DFT results

We ran r2SCAN+rVV10 on a surface O atom (bonded to 2 Hf, and to Hf of the adsorbate; 0.7 Å below the adsorbate-free surface's top heavy atom) beside the adsorbed product of the step O-H* + O-Hf(C5H5)(NMe2)2* → (O)2Hf(C5H5)(NMe2)* + HNMe2 (earlier: HfCp(NMe2)3 binds at O-H and loses NMe2 as HNMe2) on OH-terminated m-HfO2(-111) (terminal OH: 2.3 nm⁻², bridging OH: 2.3 nm⁻²) (coverage 0.76 per nm²) (remark: the product may have lower forms) and found that its d_min(O–Hf) is 2.04 Å, its O-Hf bond length (max) is 2.14 Å and its O–Hf bond length to the adsorbate is 2.06 Å.